| Formula | Space group | Case | Method | Remark | Result |
|---|---|---|---|---|---|
| the product complex of the gas-phase ligand exchange GeH4 + AlI3 → GeH3I + AlHI2 | - | singlet | ωB97X-D3(BJ) | - | distance between the Al and H atoms that become bonded in the reaction 1.58 angstrom; Mayer bond order of the Al–H bond formed in the reaction 0.95 |
| rutile GeO2 | P4_2/mnm | mercury atom occupying a germanium lattice site, total magnetization (μB): 1 for q = -1, 0 for q = -2 | DD-r2SCAN | - | ΔQ (-1/-2) 1.17 amu^½ Å; maximum atomic displacement between charge states -1 and -2 0.10 angstrom |
| COH* → CO* + H* on Al/Cu-terminated η2-CuAl(001) (axes b < c < a) | - | - | optB88-vdW//rev-vdW-DF2 | not checked against measurements | surface reaction energy ΔE, each adsorbate in its own cell -0.85 eV |
| clean (110) surface of InAs | - | Si atom (in C3H9Si; bonded to 3 C, and to As of the surface) of the adsorbed product of the step SiMe3(NMe2) → SiMe3* + NMe2*, θ = 0.64 nm⁻² | r2SCAN+rVV10 | the product may have lower forms | shortest Si–C bond 1.86 angstrom; largest bond length d(Si–C) 1.87 angstrom; Si–As bond length to the surface 2.37 angstrom; height above the topmost non-hydrogen atom of the adsorbate-free surface 1.7 angstrom |
| Ge on Ga's site with added H near the interface of Al2O3 on cation-terminated In0.5Ga0.5As(001) | - | In0.5Ga0.5As side, 3.6 Å from interface 1, i.e. the upper (001) face of In0.5Ga0.5As with cation termination meeting Al2O3 | TASK | one site in one model; the passivant doesn't stay bonded at the defect; includes a wider rearrangement of the stack; the same calculation in HSE06 missed its lab check | E(+2/0) − EV, with EV of In0.5Ga0.5As 0.36 eV |
| ferroelectric o-phase (Pca21) Hf0.5Zr0.5O2 (001) layer between two grounded Mo (110) contacts | - | 8 cation planes thick, ordered alloy, bcc Mo strained to fit the film, abrupt single-domain model, polarization counted from cubic fluorite, with Sc in place of all the outermost cations and 1/2 O removed for each outermost cation at its top interface, polarized toward the top interface, planes counted from the interface that the polarization points away from | r2SCAN+rVV10 | not checked against measurements; the film became distorted at an interface | plane-resolved DOS at E = EF in cation plane no. 1 0.10 per eV per cation; plane-resolved DOS at E = EF in cation plane no. 2 0.0068 per eV per cation; plane-resolved DOS at E = EF in cation plane no. 3 0.00040 per eV per cation; plane-resolved DOS at E = EF in cation plane no. 4 4.4e-05 per eV per cation; plane-resolved DOS at E = EF in cation plane no. 5 0.00011 per eV per cation; plane-resolved DOS at E = EF in cation plane no. 6 0.0013 per eV per cation |
| monoclinic InGaZnO4 | P2/m | complex formed by a fluorine atom occupying an oxygen lattice site and a lithium atom occupying a zinc lattice site, ordered-cation cell, O site, neighbours 3 In + 1 Zn, d_avg = 2.12 Å, M = 1 μB (q = +1), M = 0 μB (q = 0), metastable at q = +1 | HISS + one-dimensional multiphonon theory with HSE06 coupling | from an extrapolated curve; such values missed their lab check badly, and real capture can be far faster | direct non-radiative multiphonon capture cross-section for holes at room temperature, defect initially in charge state 0 2.6e-15 cm² |
| T-phase (P42/nmc) ZrO2 (001) film with 6 layers of metal ions and vacuum on both sides | - | planes indexed in a 3.6 Å × 3.6 Å × 5.2 Å cell, 3 O → 2 N exchanges at a coverage of 1 per 26 Å² cell on each face | LDA on r2SCAN+rVV10 geometries | not checked against measurements; the bare film is only metastable; it may have no barrier to the lower form; only metastable | energy of the substituted film plus released H2O minus that of the bare film plus consumed NH3, per 3 O replaced by 2 N 5.768 eV |
| AlN:S (P6₃mc) with [S] = 6.7×10²⁰ cm⁻³ (1.39% of N sites) | - | periodic charge-neutral dopants, lattice of the undoped crystal from r2SCAN, site point group m, no spin-orbit coupling | TASK on r2SCAN geometries | not checked against measurements | calculated mean energy of the majority-spin in-gap impurity band above the valence band maximum 4.41 eV; calculated lower edge of the majority-spin in-gap impurity band relative to the VBM 4.33 eV; calculated height of the majority-spin in-gap dopant band top above the VB edge 4.44 eV; fractional occupation of the majority-spin impurity band in the band gap 100 %; in-gap IB weight on S (majority spin, ↑) 0.0 %; contribution of the atoms neighboring S to the majority-spin in-gap impurity band 22 % |
| amorphous In-Ga-Zn oxide (In:Ga:Zn = 1:1:4) | - | Zn atom (bonded to 4 O; 3.91 Å from the defect) at an O vacancy (charge 0; the missing O was bonded to 4 Zn; nearest metals Zn at 1.6 Å, Zn at 1.7 Å, Zn at 1.8 Å, Zn at 1.8 Å and Ga at 3.5 Å) | r²SCAN | such values missed their lab check; a learned potential made the glass | ⁶⁷Zn NQCC (C_Q) 12.0 MHz; quadrupolar asymmetry parameter ηQ 0.46 |
| a-In-Ga-O (cation ratio In:Ga = 1:2) | - | O atom (bonded to 1 In and 2 Ga; 2.92 Å from the defect) at an O vacancy (charge +2; the missing O was bonded to 2 In and 2 Ga; nearest metals Ga at 2.3 Å, In at 2.4 Å, Ga at 2.4 Å, In at 2.4 Å and Ga at 3.3 Å) | r²SCAN | not checked against measurements; a learned potential made the glass; without the cell's charged background, about 0.2 eV higher per unit of positive charge; with the core hole its sign may differ | initial-state contribution to the O 1s binding energy shift from the average over O atoms in the defect-free film 0.05 eV; initial-state contribution to the O 1s binding energy shift, referenced to the same atom with no defect present 0.29 eV |
| hydroxylated monoclinic HfO2(-111) slab carrying 2.3 bridging and 2.3 terminal OH groups per square nanometer | - | band of the Hf-O stretch of O bonded to Hf and Si (mixed with the antisymmetric Hf-O stretch of O bonded to three Hf and Si; one mode per cell) at the reacting site after the step O-H* + Si2Cl6 → O-Si(SiCl3)Cl2* + HCl (SiCl3 = trichlorosilyl), lateral cell size 1.3 nm² | GGA-PBEsol | such values missed their lab check in r2SCAN+rVV10; the product may have lower forms | ω_harm 591 cm^-1 |
| cubic ordered ZnSe0.25S0.75 | P-43m | tantalum interstitial, ordered alloy, elemental reference states for all atomic chemical potentials | r2SCAN with HSE06 band edges | a lower state may be missing; not checked against measurements | ΔHf (EF = E_VBM + Eg/2) 3.83 eV; equilibrium charge state for a mid-gap Fermi level 2 e |
| SiO2 on 4H-SiC(1-100) | - | Si atom (bonded to 3 O at 1.62 to 1.69 Å and 1 Si at 2.48 Å; 1.2 Å from the defect's centre; 3.7 Å into the amorphous SiO2 from the interface) at an O vacancy (charge 0; 2.6 Å into the amorphous SiO2 from the interface) in a stack | r2SCAN ΔSCF on HSE06 geometries | atoms' shifts narrowly missed their lab check; one small model of the interface; the frozen core made Si's shifts 12% too large in test molecules; includes this model's interface dipole | ΔEB(Si 2p) relative to the mean EB inside the 4H-SiC without the defect 1.99 eV |
| gaseous W(CO)5(PH3) | - | name: pentacarbonyl(phosphine)tungsten | B2GP-PLYP-D3(BJ)//ωB97X-D3(BJ) | not checked against measurements; another form is lower in this method | adiabatic EA (anion relaxes to weakly associated fragments) 0.43 eV; VDE of the anion (dissociated into weakly bound fragments) 2.11 eV |
| atomic Br adsorbed on Mo(321) precovered with 6.3 Br per nm² | - | 1.11 nm² cell | RPBE//rev-vdW-DF2 | the same calculation in rev-vdW-DF2 missed its lab check on clean surfaces | Ead (negative = bound) -2.55 eV; change in adsorption energy relative to the clean surface (positive = weaker binding) 1.24 eV |